intermediate formed during Si–O scission of Si(OH)F₂-OSiH₃ (SiO₂ model cluster) by HF₂⁻ in water, 1 further explicit water, etchant at 1 mol/L, associative path; at this point: adduct by ωB97M-V/SMD//B3LYP-D4 → Si(central)–O(leaving) Wiberg index 0.68, IAO charge on the central Si atom 2.00 e, partial charge on the leaving oxygen from intrinsic atomic orbital analysis -1.03 e